First-principles data

compound; system; theory; remark; result
amorphous Zn39Ga31In16Sn14 oxide; -; DFT-r2SCAN; a learned potential made the glass; static dielectric constant 14.982
a-Ge0.28Sb0.35Te0.37; -; r2SCAN with HSE06's shift; a learned potential made the glass; refractive index at 1550 nm 5.558
amorphous Ge5Te76Se19; -; r2SCAN+rVV10; a learned potential made the glass; "harmonic heat capacity (500 K) 0.214 J/(g K); harmonic heat capacity (600 K) 0.214 J/(g K)"
a-Zr–Al–O (18.2 at.% Zr, 18.2 at.% Al and 63.6 at.% O); F_{O} center, site-averaged, EF − E_VBM = 0, reservoirs: F2 molecules and O2 molecules; DFT-HSE06; "this method failed its lab check; a learned potential made the glass"; formation energy (charge +1) -3.39 eV